{"formula": "VFe3", "sg": "I4/mmm", "xc": "MACE-MPA-0 (machine-learned potential)", "formation energy [eV per atom]": 0.0}
{"formula": "Al6Zn3Zr2Hf", "sg": "C2/m", "xc": "HSE03+SOC", "volume [Å³ per atom]": 17}
{"formula": "Zn3Co6Si2Ge", "sg": "Cmmm", "case": "(001)-plane biaxial strain: -2%", "xc": "HSE12", "density of states within about 0.4 eV of the Fermi level [states/eV per atom]": 0.291, "energy relative to the unstrained cell [meV/atom]": 10.03, "mean in-plane stress, positive in tension [GPa]": -6.012}
{"formula": "MgCaK2F6", "sg": "Fm-3m", "xc": "r²SCAN", "remark": "without LO-TO splitting", "highest zone-center phonon [cm⁻¹]": 509}
{"formula": "Bi2HgF8", "sg": "C2/m", "xc": "r²SCAN", "remark": "without LO-TO splitting", "highest zone-center phonon [cm⁻¹]": 495}
{"formula": "Al3GaBAs5", "sg": "R3m", "xc": "DD-r2SCANH+SOC", "theoretical smallest direct gap [eV]": 0.881}
{"formula": "ZnGeS2", "sg": "R3m", "case": "keeping the ZnGeSe2 lattice", "xc": "PBEsol0", "theoretical smallest direct gap [eV]": 2.717}
{"formula": "YCuOS", "sg": "P4/nmm", "case": "at 5 GPa", "xc": "mBEEF", "volume [Å³ per atom]": 15}